V4Se3S (space group Pm) by vdW-DF-C09 (remark: doubtful: it includes the strain energy of another functional's geometry) -> energy of mixing from VS and VSe in the Pnma structure 20.77 meV/atom
PrCd2, (10-10) film, about 9 Å thick, with In for the outermost Cd by PBEsol -> net magnetic moment 0.80 μB/atom
Zr3Ni4Si2 (space group P-62m), (10-10) surface, 10.9 Å film by HSE06 -> work function 3.80 eV
Ti₃HfAs₂P₂(112̄0) surface (space group No. 156), d_slab = 5.3 Å by optB88-vdW -> work function 4.45 eV
ZnCaP (space group No. 12) by r2SCAN -> volume 21.1 Å³/atom
ZnIrSr₂(112̄0) surface (space group No. 160), d_slab = 19.5 Å by HSE06 -> calculated band gap 0.00 eV
WFe₃ (space group No. 221) by PBEsol -> lattice constant a 3.570 Å, density 12.82 g/cm³, mean distance to the nearest neighbour 2.524 Å, mean distance from Fe to its 12 nearest neighbours 2.524 Å
ZnCd₄SeTe₄ (space group No. 8), neutral Te monovacancy (site 1 of 4), relative to the pure elements, supercell of 30 atoms by LDA (remark: doubtful: it includes the strain energy of another functional's geometry) -> formation energy 3.11 eV
Sn₂GeS₃, two-dimensional crystal by PBEsol -> electron affinity 3.22 eV
A15 PtNb₃ (space group No. 223), Be dopant on a Pt site, 1 of 8 replaced by r2SCAN -> substitution energy 1.52 eV
AlCsSe₂(001) surface (space group No. 15), d_slab = 22.2 Å by MACE-MPA-0 (machine-learned potential) -> surface energy 0.39 J/m2
CrRh2Sn (space group P4/mmm), Ru substituting for Rh, 1 in 16 by N12 (remark: doubtful: it includes the strain energy of another functional's geometry) -> substitution energy 0.57 eV
Ga₂ZnAgSc₄ (space group No. 166), La dopant on a Sc site (8-fold site), 1 of 16 replaced by HSE06 -> density of states within about 0.4 eV of the Fermi level 0.518 states/eV per atom
SnNi₆Pt (space group No. 187) by r²SCAN+rVV10 -> density of states within about 0.4 eV of the Fermi level 1.094 states/eV per atom, spin polarisation near the Fermi level -56.67 %, largest spin moment on one atom 0.574 μB
AlInCu₂Te₄(100) surface (space group No. 82), d_slab = 12.2 Å by HSE06 -> surface energy 0.58 J/m2
K2PbSSe (space group P21/m), (010) surface, 6.5 Å film by HSE06 -> mean distance to the nearest neighbour 2.808 Å, distance between the film's outermost nuclei 5.933 Å, shortest distance between two atoms 2.506 Å
Sn₆S₂SeTe₃(010) surface (space group No. 12), d_slab = 6.4 Å by LDA -> work function 4.44 eV
Ga₂Cu₃Mg(101̄0) surface (space group No. 194), d_slab = 3.6 Å by HSE06 -> calculated band gap 0.00 eV
Cu₂NiPt (space group No. 139), Co dopant on a Ni site, 1 of 8 replaced by r²SCAN+rVV10 -> density of states within about 0.4 eV of the Fermi level 1.002 states/eV per atom, largest spin moment on one atom 2.266 μB
VInBaF₆ (space group No. 156), neutral interstitial Ba, relative to the pure elements, supercell of 27 atoms by PBEsol -> formation energy -1.15 eV
TiIn7As5Sb3 (space group Cm), far pair by HSE06 -> calculated widest gap near the Fermi level 0.448 eV, calculated gap between filled and empty levels 0.448 eV, net spin moment of the cell 2 μB, largest spin moment on one atom 0.893 μB
Ga₄SrO₇ (space group No. 31), neutral O monovacancy (site 4 of 4), relative to the pure elements, supercell of 48 atoms by r2SCAN -> formation energy 4.59 eV
La₄Ba₄Sb₃As (space group No. 38) by PET-OMat-S (machine-learned potential) -> volume 37.7 Å³/atom
Zn₉Cu₂Ca (space group No. 191), neutral interstitial Cu, relative to the pure elements, supercell of 36 atoms by HSE06 (remark: doubtful: it includes the strain energy of another functional's geometry) -> formation energy 0.90 eV
CdGeTeO₆(112̄0) surface (space group No. 149), d_slab = 7.6 Å by HSE06 -> calculated band gap 2.60 eV
Al₄N₂PAs(112̄0) surface (space group No. 156), d_slab = 5.3 Å by r2SCAN -> electron affinity 3.61 eV
Cu₄Ni₄Pd (space group No. 139) by optPBE-vdW -> density of states within about 0.2 eV of the Fermi level 1.120 states/eV per atom, spin polarisation near the Fermi level -41.70 %, largest spin moment on one atom 0.261 μB
InCuTe₂ (space group No. 122), Ta dopant on an In site, 1 of 8 replaced by LDA (remark: doubtful: it includes the strain energy of another functional's geometry) -> substitution energy 2.84 eV
BiSnBa₂O₆ (space group No. 225), Pb dopant on a Bi site, 1 of 4 replaced by HSE06 -> density of states within about 0.4 eV of the Fermi level 0.080 states/eV per atom
ordered ZnS₀.₇₅Te₀.₂₅(112̄0) surface (space group No. 160), d_slab = 9.8 Å by r²SCAN+D3(BJ)-ATM -> ionization energy 5.53 eV
ZrSe₂Br₂ (space group No. 2), two-dimensional crystal, layer number N = 1 by HSE06+D3 -> cleavage energy 0.18 J/m2
Nb10Ge7 (space group P-31m), neutral Ge vacancy (6-fold site), 34-atom cell by r²SCAN+SOC -> density of states within about 0.4 eV of the Fermi level 0.587 states/eV per atom